(110)Si/SiO₂ structure, Si atom (bonded to 3 Si at 2.35 to 2.42 Å; 2.1 Å from the defect's centre; 4.9 Å into the Si from the interface) at a Si vacancy (charge -2; 4.8 Å into the Si from the interface) in a stack; r2SCAN ΔSCF on HSE06 geometries (remark: atoms' shifts narrowly missed their lab check; one small model of the interface; the frozen core made Si's shifts 12% too large in test molecules); Si 2p core-level shift relative to the mean binding energy inside defect-free Si: -1.02 eV